DFT results

* a Si vacancy near the interface of HfO2 on Si(001), 8.5 Å into the Si from interface 1, the upper (001) face of Si against HfO2, at a site bonded to 4 Si, Fermi level at the VBM of Si, against Si: r2SCAN (remark: one site in one model; not checked against measurements) ΔEf, charge state +2 4.28 eV, ΔEf, charge state +1 3.93 eV, ΔEf, charge state 0 4.00 eV, ΔEf, charge state -2 5.24 eV
* Al(CH3CH(CH2)CH3)3Br adsorbed on Al-terminated γ-TiAl(110): rev-vdW-DF2 (remark: this method missed its lab check) ΔE_form (ref. Al(s), HBr(g), CH4(g), H2(g)) 5.14 eV
* Ru(CO) adsorbed on Ru(0001) with an O precoverage of 9.8 nm⁻², 1.02 nm² cell: rev-vdW-DF2 (remark: this method missed its lab check on clean surfaces) ΔE_form (ref. Ru(s), CH4(g), H2O(g), H2(g)) 3.13 eV, adsorption energy difference from the bare surface (positive if weaker) 0.88 eV
* RuI adsorbed on Ru/Si-terminated CsCl-type RuSi(110): rev-vdW-DF2 (remark: this method missed its lab check) formation energy (reference species: Ru(s), HI(g), H2(g)) -0.09 eV